Computed values

We ran PBEsol on rescaled r2SCAN geometries on an unsupported Ø 0.75 nm nanowire with [100] axial orientation, made of TiSi2 (Fddd, orthorhombic) (with a the shortest axis and c the longest, 15 atoms per repeat, as Ti5Si10) (remark: not checked against measurements; partly reconstructed from the ideal cut) and found that its formation energy per atom relative to the parent bulk crystal at 0 K is 0.935 eV atom⁻¹ and its (E − E_bulk)/A at 0 K (A the nominal surface area) is 2.02 J m-2.

When the fourth transition state in the aqueous cleavage of the Si-O bond of Si(NHSiH3)2(OH)-OSiH3 (a cluster model of silicon oxynitride) by HF with H3O⁺ (3 further explicit waters, etchant at 1 mol/L, its parts already together, associative path; at this point: 2 H transfers) is calculated with ωB97M-V/SMD//B3LYP-D4, the Si-O Wiberg bond order (bond to the leaving group) is 0.45, the IAO-derived charge of the silicon center is 1.82 e and the partial charge on the leaving oxygen from intrinsic atomic orbital analysis is -0.90 e.

We ran CCSD(T)//ωB97X-D3(BJ) on the gas-phase dissociative ionization e⁻ + SnH2Me → SnH2⁺ (as loosely held pieces) + CH3 + 2 e⁻ (remark: not checked against measurements) and found that its minimum energy thermochemically required for the reaction at 0 K is 9.44 eV.

We ran HSE06-D3(BJ) on the band of the N-H stretch of hydrogen-bonded NH bonded to Al and Hf (one mode per cell) at the reacting site after the step N-H* + HfCl4 → N-HfCl3* + HCl on AlN(10-10) slab with a single H adsorbed on every top-layer N and a single NH2 on every top-layer Al (0.9 nm² cell) (remark: the product may have lower forms) and found that its average length of the stretching bonds is 1.030 angstrom.

We ran DFT (PBEsol) on P21/c HfO2 (clamped to the polar phase's (011) plane at 0% biaxial strain, in its own lowest orientation) (remark: not checked against measurements) and found that its ΔE relative to the polar Pca2_1 film is 50.3 meV per formula unit.

We ran r2SCAN meta-GGA on a Zn atom (bonded to 4 O; 2.58 Å from the defect) at interstitial H (charge -1; as a hydroxyl; nearest metals Ga at 2.4 Å, Zn at 2.5 Å, Zn at 2.6 Å, Ga at 2.8 Å and Ga at 3.0 Å) in amorphous In-Ga-Zn oxide (In:Ga:Zn = 1:1:4) (remark: such values missed their lab check; a learned potential made the glass; it may ionize in a larger cell; metals trap two of the electrons, and in HSE06 such forms are almost never as stable as charge +1) and found that its C_Q (e²qQ/h) of ⁶⁷Zn is 13.7 MHz and its ηQ is 0.66.

We ran HSE06 on r2SCAN geometries on an O atom (bonded to 2 In and 1 Zn; 3.52 Å from the defect) at an O vacancy (charge +2; the missing O was bonded to 1 In and 3 Zn; nearest metals Zn at 2.2 Å, In at 2.3 Å, Zn at 2.5 Å, Zn at 2.5 Å and Zn at 3.4 Å) in amorphous In-Ga-Zn-O (In:Ga:Zn = 3:1:2) (remark: such values missed their lab check; a learned potential made the glass) and found that its ¹⁷O NMR quadrupolar coupling parameter C_Q is 5.69 MHz.

When the protonolysis reaction Ti(CH3)Cl3(g) + HCl(g) → TiCl4(g) + CH4(g) is calculated with ωB97X-D3(BJ), the 298 K reaction entropy at 1 bar is -22.5 J/(mol K) and the ZPE contribution to the enthalpy of reaction is 11.9 kJ mol⁻¹.

We ran LAK with a full core hole on r2SCAN geometries on an O atom (neighbours Ga at 1.89 Å (which has 4 O), Ga at 2.05 Å (5 O), In at 2.32 Å (5 O), In at 2.35 Å (5 O); 2.8 Å from the defect) at an O vacancy (charge 0; the missing O was bonded to 3 In and 1 Zn; nearest metals Zn at 1.6 Å, In at 1.6 Å, In at 2.3 Å, In at 2.5 Å and Ga at 3.6 Å) in amorphous form of InGaZnO4 (remark: such values missed their lab check; a learned potential made the glass) and found that its O K-edge XAS onset shift vs. the same atom in the defect-free structure is -0.60 eV and its change in oxygen K-edge X-ray absorption centroid energy from that of the same atom without the defect is -0.09 eV.

When the dication [Ni(C4H13N3)(H2O)3]²⁺ in water (octahedral, triplet, ligand bound by 3 amine N; ligand, in any protonation state: diethylenetriamine) is calculated with B3LYP-D4/C-PCM with no outer waters, the bond distance d(O–H) for the H with the most positive atomic charge is 0.971 angstrom, the ZPVE is 697.8 kJ mol⁻¹ and the coordination number of Ni is 6.

When (111) cleavage with P replacing Al atoms at the fracture plane in Al (Fm-3m, cubic) (3.63 P per nm² or 1 per 4 primitive cells of the plane, neutral cell, cut between atomic planes 2.30 Å apart) is calculated with r2SCAN meta-GGA, the unrelaxed separation energy at an opening displacement of 0.25 Å is 0.131 J m-2, the unrelaxed separation energy at an opening displacement of 0.45 Å is 0.348 J m-2, the unrelaxed separation energy at an opening displacement of 0.5 Å is 0.407 J m-2, the unrelaxed separation energy at an opening displacement of 0.65 Å is 0.579 J m-2, the unrelaxed separation energy at an opening displacement of 0.9 Å is 0.833 J m-2 and the unrelaxed separation energy at an opening displacement of 1.4 Å is 1.197 J m-2.

When In- and Ta-codoped o-ZrO2 (Pca2₁), In at 12.5% and Ta at 12.5% of the cation sublattice (stress-free, one quasi-random Zr24In4Ta4O64 cell, single domain, axis 1 the long one and 3 along the polarization as counted from fluorite) is calculated with DFT (PBEsol) (remark: not checked against measurements), the piezoelectric coefficient e33 is -1.73 C/m2, the piezoelectric coefficient e31 is -2.37 C/m2, the piezoelectric coefficient e32 is -1.81 C/m2, the piezoelectric coefficient e15 is -0.35 C/m2 and the piezoelectric coefficient e24 is 0.71 C/m2.